r²SCAN gives interstitial N at the coincidence interface of B20 CoSi(001) with TiN(001) (areal solute density 1/0.77 nm⁻², commensurate 4:9 surface cells, θ = 0°, ε(TiN) = -2.4%, -2.4%) (remark: this method missed its lab check; an idealized interface, with no sites tried inside the TiN; the host has moments that may be an artifact; the interface was relaxed in a higher electronic state) a Rice-Wang ΔW_sep per solute, solute retained on the cleaved TiN surface (< 0 embrittling) of 1.55 eV and an areal change in work of separation caused by the solute (negative if embrittling), solute on the TiN fracture surface of 0.32 J m⁻². ωB97M-V//ωB97X-D3(BJ) predicts that gas-phase HfCl2(OH) fragmentation yielding HfCl2 and OH (remark: not checked against measurements) has a bond dissociation energy (BDE) at 0 K of 5.54 eV.